Simulation summary

Calculations on LaAcBiI5 (space group C2/m) with hybrid DFT (HSE06) yield a computed direct band gap of 1.24 eV. Calculations on Pb₂BaCl₆ (space group #189) with hybrid DFT (HSE06) yield a computed direct band gap of 4.35 eV.